Simulation summary

Crystal & Space group & System & experimental value & Functional & Remark & Result \\
\hline
LiLa$_{2}$FeO$_{6}$ & R-3, no. 148 & - & - & MS0 & not the ground state & largest spin moment on one atom 2.358 μB \\
K$_{2}$MnCl$_{4}$Br$_{2}$(1 0 1) surface & I4/mmm, no. 139 & 17.0 Å thick film & - & DFT-PBEsol & - & largest spin moment on one atom 2.824 μB \\
MnS$_{2}$O$_{6}$F$_{2}$ & P-3, no. 147 & - & - & PBEsol+SOC & - & largest spin moment on one atom 4.526 μB; largest orbital moment on one atom, in size 0.000 μB \\
CuGaBr$_{4}$ & I-4, no. 82 & Te replacing Br, 1 in every 20 substituted & - & DFT-PBEsol & doubtful: the result may have an error that comes from the set-up or the analysis & largest spin moment on one atom 0.280 μB \\
Na$_{4}$CoO$_{4}$ & P-1, no. 2 & - & - & DFT-r2SCAN & not the ground state & largest spin moment on one atom 3.067 μB \\
Ca$_{2}$SeTe & P4/mmm, no. 123 & As replacing Se, 25% As substitution & - & DFT-HSE06 & doubtful: differences from other cells or methods may come from unequal k-meshes, smearings or other settings & largest spin moment on one atom 0.327 μB \\
UPS & P4/nmm, no. 129 & - & ordered moment = 1.6 μB (ZrSiS type, for U) & M06-SX & - & largest spin moment on one atom 2.029 μB \\
MgAgAs-type ErPtSb & - & - & - & PBEsol+U & - & largest spin moment on one atom 2.995 μB \\